First-principles data

When Co3Ti3Ge2Si [P-6, no. 174] (+2% (0001) biaxial strain) is calculated with PBEsol, the lattice strain perpendicular to the (0001) planes is -2.087 %. When ordered W0.25Mo0.75Te2 [Pm, no. 6] (at 4 GPa) is calculated with PBE+D3(BJ), the computed energy band gap is 0.00 eV. When LuIn2Si [P4/mmm] is calculated with PBEsol, the lowest q = 0 optical phonon frequency ν_opt (minus sign if imaginary) is 55.84 cm-1. We ran r2SCAN on cubic stannous telluride (+3% (001) biaxial strain) and found that its strain-induced change in total energy is 20.91 meV per atom and its average of the two in-plane principal stresses (tension taken as positive) is 3.189 GPa. When a two-dimensional (2D) nanosheet of ordered Hf0.5Ti0.5STe0.25Se0.75 (uniaxial strain of +1.5% parallel to the shortest primitive vector, no Poisson relaxation) is calculated with r2SCAN (remark: doubtful), the ionization potential is 5.72 eV. When Mo4Cr4CN7 [P3m1] (+0.8% biaxial strain in the (0001) plane) is calculated with PBE (remark: doubtful), the lattice strain perpendicular to the (0001) planes is -0.404 %. In experiments on unstrained MgSe (zincblende, F-43m), the band gap is 4.0 eV. When MgSe [P63mc] (+3.6% shear strain between [11-20] and [1-100]) is calculated with SCAN, the computed energy band gap is 3.11 eV. Experiment gives unstrained In2O3 (Ia-3) an electron mass of 0.3 m_e (density-of-states). When In2O3 [C2/m] (-2% biaxial strain in the (100) plane) is calculated with r2SCAN+D4, the electron effective mass is 0.19 m_e.